We ran OFR2 on PtRuMoTa (#47) and found that its electronic DOS in a window of about ±0.2 eV centered on the Fermi energy is 0.725 states/eV per atom and its mean carrier speed at the Fermi energy is 5.714 10⁵ m/s. We ran r²SCAN on Sr2SSe (R-3m) and found that its calculated minimum direct energy gap is 3.241 eV.